{"formula": "ordered InP0.5As0.5", "sg": "P3m1, #156", "case": "(11-20) facet, 4.3-Å-thick slab", "xc": "PET-OMat-S (machine-learned potential)", "surface energy σ [J m⁻²]": 0.4}